LAK on r2SCAN geometries gives a Zn atom (bonded to 4 O; 3.50 Å from the defect) at an O vacancy (charge +2; the missing O was bonded to 3 Ga and 1 Zn; nearest metals Ga at 2.1 Å, Zn at 2.3 Å, Ga at 2.4 Å, Ga at 2.4 Å and Ga at 3.1 Å) in reduced-density amorphous InGaZnO<sub>4</sub> (ρ = 5.53 g cm⁻³) (remark: such values missed their lab check; a learned potential made the glass) a zinc-67 quadrupolar coupling C_Q of 20.6 MHz.